Task: estimate the r²SCAN on HSE06 geometries result for C on N's site next to a vacancy of B in BN [F-43m] (charge 0, spin 1, about C3v symmetry, nucleus: B with 3 N at 1.55 to 1.59 Å and 1 C at 1.56 Å, 3.04 Å from the atom with the most spin, mean of 3 alike) (remark: in a test radical the isotropic part was over 25% off the all-electron value).
Answer: ¹¹B Fermi contact term A_iso 2.00 MHz and dipolar hyperfine coupling T of ¹¹B (A∥ = a_iso + 2T) 0.55 MHz